Simulation summary

crystal; space group; case; theory; remark; result
ditantalum nitride (Ta2N); P-31m, trigonal; Al solute, chemical potentials bounded by the elemental phases or spontaneous vacancy formation, competing compounds not considered; DFT-r2SCAN; not checked against measurements; "Ta-rich equilibrium activation enthalpy of interstitial diffusion, with its most stable site as the zero of energy 6.60 eV; N-rich equilibrium activation enthalpy of interstitial diffusion, with its most stable site as the zero of energy 8.14 eV"
dititanium nitride (Ti2N); P42/mnm, tetragonal; Mo solute, chemical potentials bounded by the elemental phases or spontaneous vacancy formation, competing compounds not considered; PBEsol on r2SCAN geometries; "not checked against measurements; a lower, disordered structure isn't counted; this route is in doubt"; "Ti-rich equilibrium activation enthalpy of interstitial diffusion, with its most stable site as the zero of energy 4.99 eV; N-rich equilibrium activation enthalpy of interstitial diffusion, with its most stable site as the zero of energy 7.20 eV"
TiN; Fm-3m; dissolved Cu, rich limits set by the pure elements or spontaneous vacancies, ignoring other compounds; PBEsol on r2SCAN geometries; not checked against measurements; "Ti-rich equilibrium activation enthalpy of interstitial diffusion, with its most stable site as the zero of energy 5.50 eV; N-rich equilibrium activation enthalpy of interstitial diffusion, with its most stable site as the zero of energy 7.68 eV"
WSi2; I4/mmm; dissolved Mo, rich limits set by the pure elements or spontaneous vacancies, ignoring other compounds; PBEsol on r2SCAN geometries; "not checked against measurements; may not be converged with the cell's size; this route is in doubt"; "W-rich equilibrium activation enthalpy of interstitial diffusion, with its most stable site as the zero of energy 9.91 eV; Si-rich equilibrium activation enthalpy of interstitial diffusion, with its most stable site as the zero of energy 11.25 eV"
pentatitanium trisilicide (Ti5Si3); P63/mcm, hexagonal; Ni solute, chemical potentials bounded by the elemental phases or spontaneous vacancy formation, competing compounds not considered; RPBE on r2SCAN geometries; "not checked against measurements; a lower electronic state may exist"; "Ti-rich equilibrium activation enthalpy of interstitial diffusion, with its most stable site as the zero of energy 1.18 eV; Si-rich equilibrium activation enthalpy of interstitial diffusion, with its most stable site as the zero of energy 1.06 eV"
hafnium nitride (HfN); Fm-3m, cubic; Ni solute, chemical potentials bounded by the elemental phases or spontaneous vacancy formation, competing compounds not considered; optB86b-vdW on r2SCAN geometries; not checked against measurements; "Hf-rich equilibrium activation enthalpy of interstitial diffusion, with its most stable site as the zero of energy 5.44 eV; N-rich equilibrium activation enthalpy of interstitial diffusion, with its most stable site as the zero of energy 5.68 eV"
tungsten carbide (WC); P-6m2, hexagonal; Si solute, chemical potentials bounded by the elemental phases or spontaneous vacancy formation, competing compounds not considered; DFT-r2SCAN; not checked against measurements; "W-rich equilibrium activation enthalpy of interstitial diffusion, with its most stable site as the zero of energy 5.30 eV; C-rich equilibrium activation enthalpy of interstitial diffusion, with its most stable site as the zero of energy 4.84 eV"
titanium disilicide (TiSi2); Fddd, orthorhombic; Rh solute, chemical potentials bounded by the elemental phases or spontaneous vacancy formation, competing compounds not considered; optB86b-vdW on r2SCAN geometries; not checked against measurements; "Ti-rich equilibrium activation enthalpy of interstitial diffusion, with its most stable site as the zero of energy 2.48 eV; Si-rich equilibrium activation enthalpy of interstitial diffusion, with its most stable site as the zero of energy 3.58 eV"
cobalt disilicide (CoSi2); Fm-3m, cubic; Pt solute, chemical potentials bounded by the elemental phases or spontaneous vacancy formation, competing compounds not considered; PBEsol on r2SCAN geometries; not checked against measurements; "Co-rich equilibrium activation enthalpy of interstitial diffusion, with its most stable site as the zero of energy 3.13 eV; Si-rich equilibrium activation enthalpy of interstitial diffusion, with its most stable site as the zero of energy 4.12 eV"
nickel monosilicide (NiSi); Pnma, orthorhombic; Li solute, chemical potentials bounded by the elemental phases or spontaneous vacancy formation, competing compounds not considered; DFT-r2SCAN; not checked against measurements; "Ni-rich equilibrium activation enthalpy of interstitial diffusion, with its most stable site as the zero of energy 3.39 eV; Si-rich equilibrium activation enthalpy of interstitial diffusion, with its most stable site as the zero of energy 2.45 eV"
Mo2C; Pbcn; dissolved Co, rich limits set by the pure elements or spontaneous vacancies, ignoring other compounds; DFT-r2SCAN; "not checked against measurements; this route is in doubt"; "Mo-rich equilibrium activation enthalpy of interstitial diffusion, with its most stable site as the zero of energy 3.28 eV; C-rich equilibrium activation enthalpy of interstitial diffusion, with its most stable site as the zero of energy 3.53 eV"
tantalum (Ta); P42/mnm, tetragonal; Cu solute; optB86b-vdW on r2SCAN geometries; the same calculation in r2SCAN missed its lab check; equilibrium activation enthalpy of interstitial diffusion, with its most stable site as the zero of energy 3.09 eV
TaN; P-6m2; dissolved Ti, rich limits set by the pure elements or spontaneous vacancies, ignoring other compounds; RPBE on r2SCAN geometries; "not checked against measurements; this route is in doubt"; "Ta-rich equilibrium activation enthalpy of interstitial diffusion, with its most stable site as the zero of energy 13.45 eV; N-rich equilibrium activation enthalpy of interstitial diffusion, with its most stable site as the zero of energy 15.34 eV"
molybdenum disilicide (MoSi2); I4/mmm, tetragonal; Ru solute, chemical potentials bounded by the elemental phases or spontaneous vacancy formation, competing compounds not considered; RPBE on r2SCAN geometries; "not checked against measurements; may not be converged with the cell's size; this route is in doubt"; "Mo-rich equilibrium activation enthalpy of interstitial diffusion, with its most stable site as the zero of energy 6.63 eV; Si-rich equilibrium activation enthalpy of interstitial diffusion, with its most stable site as the zero of energy 8.01 eV"